formula, symmetry, system, theory, remark, substitution energy [eV]
monoclinic Ga7P2Sb5, "Cm, #8", "substitutional Zn impurity at the Ga site (site 1 of 7), site fraction 1/21", PET-OMat-S (machine-learned potential), -, 0.41
pyrochlore Pt2Bi2O7, -, "substitutional Cr impurity at the Pt site, site fraction 1/8", r²SCAN+rVV10, -, -4.35
monoclinic Pd3Sr2, "C2/c, #15", "substitutional Ba impurity at the Sr site, site fraction 1/12", PBEsol, -, 0.09
Ti5Pt3, P-4m2, "Co substituting for Pt (12-fold site), 1 in 12", PBEsol, -, 1.53
orthorhombic ordered SnS0.5Te0.5, "Pmc21, #26", "substitutional Se impurity at the Te site, site fraction 1/8", HSE06, -, -0.40
rhombohedral ZnCo3C, "R-3m, #166", "substitutional In impurity at the Zn site, site fraction 1/7", BEEF-vdW, doubtful: it includes the strain energy of another functional's geometry, 0.19
tetragonal Al5Ag3, "P-4m2, #115", "substitutional Zn impurity at the Ag site (next to 4 Ag and 8 Al), site fraction 1/12", mBEEF, doubtful: it includes the strain energy of another functional's geometry, 0.22
La2ScAlO6, P21/c, "Sr substituting for Sc, 1 in 4", r²SCAN+D3(BJ)-ATM, -, 6.82
full-Heusler SnNi2Hf, "Fm-3m, #225", "substitutional Ti impurity at the Hf site, site fraction 1/8", r²SCAN+SOC, -, 0.23
In3Ga2AlN6, P2, "O substituting for N (next to 2 Ga and 2 In), 1 in 12", HSE06, doubtful: it includes the strain energy of another functional's geometry, -1.51
trigonal Zn3Cu2Pt, "P-3m1, #164", "substitutional Hg impurity at the Zn site (next to 7 Cu, 1 Pt and 6 Zn), site fraction 1/18", MS0, doubtful: it includes the strain energy of another functional's geometry, 0.69
monoclinic Y2I3, "C2/m, #12", "substitutional Zr impurity at the Y site (9-fold site), site fraction 1/12", vdW-DF, doubtful: it includes the strain energy of another functional's geometry, 1.31
orthorhombic ordered Mg0.25Cd0.75Te, "Amm2, #38", "substitutional S impurity at the Te site (next to 2 Cd and 2 Mg), site fraction 1/16", r2SCAN, -, -0.59
Sc5As4Se, C2/m, "Bi substituting for As (site 2 of 2), 1 in 12", PBEsol, -, 1.87
orthorhombic ZnInYS3, "Cmcm, #63", "substitutional Al impurity at the Zn site, site fraction 1/6", r2SCAN, -, 0.61
tetragonal AuPd2, "I4/mmm, #139", "substitutional Cd impurity at the Au site, site fraction 1/9", rev-vdW-DF2, doubtful: it includes the strain energy of another functional's geometry, -0.88
KAgSe, P4/nmm, "Au substituting for Ag, 1 in 8", r²SCAN+SOC, -, 0.40
AuPSe4, P-1, "As substituting for P, 1 in 6", optB88-vdW, doubtful: it includes the strain energy of another functional's geometry, 0.52
cubic AlMn, "Pm-3m, #221", "substitutional Be impurity at the Al site, site fraction 1/16", r²SCAN-L, doubtful: it includes the strain energy of another functional's geometry, 0.46
rhombohedral KNbO3, R3m, "Rb substituting for K, 1 in 7", PET-MAD-S 1.6 (machine-learned potential), -, 0.39
hexagonal ordered TiP0.5Sb0.5, "P63/mmc, #194", "substitutional Sn impurity at the Sb site, site fraction 1/8", r²SCAN+SOC, -, 0.84
tetragonal SnTiK2O6, "P4mm, #99", "substitutional In impurity at the Sn site, site fraction 1/4", PET-OMat-S (machine-learned potential), -, 2.12
monoclinic RhNb, "P2/m, #10", "substitutional Au impurity at the Rh site (site 2 of 2), site fraction 1/12", r2SCAN, -, 0.46
MnNi2Al4, R-3m, "Ag substituting for Ni, 1 in 8", HSE06, doubtful: it includes the strain energy of another functional's geometry, 2.43